DFT results

Q: What does rev-vdW-DF2 give for the reaction Rh(C2H4)2(acac)* → Rh(CH3C(O)CHC(CH2)O)(C2H4)2* + H* on Rh(111) precovered with 10.2 O per nm² (1.57 nm² cell, acac: acetylacetonate) (remark: this method missed its lab check on clean surfaces' barriers; any barrier to entering the layer is left out)?
A: The transition-state energy relative to the gas-phase reactant is -0.27 eV.

Q: What does r2SCAN+rVV10//rev-vdW-DF2 give for the dissociation step *(CH₃)₂NNH₂ → *N(CH₃)₂ + *NH₂ on I/Mo(110) with 5.3 I atoms per nm² already on the surface (1.12 nm² surface supercell) (remark: the same calculation in rev-vdW-DF2 missed its lab check on clean surfaces' barriers; the barrier may be too high, as the path starts above the reactants' lowest state; the layer rearranges into a higher form than its reference, and a lower one may exist; any barrier to entering the layer is left out)?
A: The transition-state energy relative to the gas-phase reactant is -0.25 eV.

Task: estimate the RPBE//rev-vdW-DF2 result for H₂O₂* → 2 OH* on PF₃-precovered Ir(111) (2.9 PF₃/nm²) (1.03 nm² surface supercell) (remark: any barrier to entering the layer is left out).
Answer: transition-state energy relative to the gas-phase reactant 0.04 eV

Q: What does rev-vdW-DF2 give for the surface reaction MoF₆_ad → MoF₅_ad + F_ad on Si-terminated Mo₃Si(110) in the presence of 5.2 coadsorbed I per nm² (1.35 nm² surface supercell) (remark: this method missed its lab check on clean surfaces' barriers; any barrier to entering the layer is left out)?
A: The transition-state energy relative to the gas-phase reactant is -1.21 eV.

Q: What does rev-vdW-DF2 give for the reaction Ru(cymene)(chd)* → Ru(cyclo[C(C(CH3)2)CHCHC(CH3)CHCH])(chd)* + H* on Ru(0001) precovered with 7.5 O per nm² (1.59 nm² cell, chd: 1,3-cyclohexadiene, cymene: p-cymene) (remark: this method missed its lab check on clean surfaces' barriers; any barrier to entering the layer is left out)?
A: The transition-state energy relative to the gas-phase reactant is -0.57 eV.

Q: What does r2SCAN+rVV10//rev-vdW-DF2 give for RuF5* → RuF4* + F* on H-precovered, Al-terminated RuAl(100) (14.9 H/nm²) (1.07 nm² cell) (remark: the same calculation in rev-vdW-DF2 missed its lab check on clean surfaces' barriers; the layer rearranges into a higher form than its reference, and a lower one may exist; any barrier to entering the layer is left out)?
A: The transition-state energy relative to the gas-phase reactant is -9.50 eV.

Task: estimate the r2SCAN+rVV10//rev-vdW-DF2 result for the reaction Al(dmap)I2* → Al(dmap)I* + I* on Al/Ni-terminated NiAl(110) (dmap: 1-dimethylamino-2-propoxide) (remark: the same calculation in rev-vdW-DF2 missed its lab check; the barrier may be too low, as DFT didn't follow the whole path).
Answer: transition-state energy relative to the gas-phase reactant -1.87 eV

Q: What does rev-vdW-DF2 give for the reaction SiH4* → SiH3* + H* on Si-terminated TaSi2(10-12) precovered with 7.9 CH3O per nm² (1.53 nm² cell) (remark: this method missed its lab check on clean surfaces' barriers; the layer has a lower arrangement that the search missed; the surface itself rearranges; counts from the reactant's rearranged layer; the top may be too high, as its layer is in a higher form than the reactant's; the search may have missed a lower arrangement of the layer; may include a further rebuilding of the surface; any barrier to entering the layer is left out)?
A: The transition-state energy relative to the gas-phase reactant is 0.06 eV.

Q: What does RPBE//rev-vdW-DF2 give for the elementary step SiCl₄* → SiCl₃* + Cl* on Si-terminated MoSi₂(112) (tetragonal phase) at an initial Cl* coverage of 8.1 nm⁻² (1.24 nm² surface supercell) (remark: the layer has a lower arrangement that the search missed; the saddle has no imaginary mode on a rigid slab; the surface itself rearranges; the layer rearranges into a higher form than its reference, and a lower one may exist; may include a further rebuilding of the surface; the saddle is mainly another motion than the bond's breaking)?
A: The transition-state energy relative to the gas-phase reactant is 3.88 eV and the coverage-induced shift of the transition-state energy from its clean-surface value, both relative to the gas phase is 2.53 eV.

Task: estimate the optB88-vdW//rev-vdW-DF2 result for the step Si₃H₈* → SiH₃SiH₂SiH₂* + H* on Cp-precovered CoSi(100) (Co/Si termination, 1.9 Cp nm⁻²) (1.56 nm² surface supercell) (remark: the same calculation in rev-vdW-DF2 missed its lab check on clean surfaces' barriers).
Answer: transition-state energy relative to the gas-phase reactant -2.53 eV

Task: estimate the optB88-vdW//rev-vdW-DF2 result for the elementary step Si₃H₈* → SiH₃SiH₂* + SiH₃* on the Si-terminated tetragonal WSi₂(112) slab bearing 8.0 Cl per nm² (1.24 nm² surface supercell) (remark: the same calculation in rev-vdW-DF2 missed its lab check on clean surfaces' barriers; the layer has a lower arrangement that the search missed; the surface itself rearranges; counts from the reactant's rearranged layer; the top may be too high, as its layer is in a higher form than the reactant's; may include a further rebuilding of the surface).
Answer: transition-state energy relative to the gas-phase reactant 1.59 eV and coverage-induced shift of the transition-state energy from its clean-surface value, both relative to the gas phase 1.61 eV

Q: What does r2SCAN+rVV10//rev-vdW-DF2 give for the reaction AlCpI2* → AlCpI* + I* on Al/Cu-terminated η2-CuAl(001) (axes b < c < a) (remark: the same calculation in rev-vdW-DF2 missed its lab check; the barrier may be too low, as DFT didn't follow the whole path)?
A: The transition-state energy relative to the gas-phase reactant is -2.25 eV.